DFT results

| Compound | Space group | System | Method | Remark | Substitution energy [eV] |
|---|---|---|---|---|---|
| tetragonal La9AlSn2 | P4/mmm, tetragonal | arsenic atom occupying a tin lattice site (As_Sn), 1 in 4 | vdW-DF3-opt1 | doubtful: it includes the strain energy of another functional's geometry | -0.32 |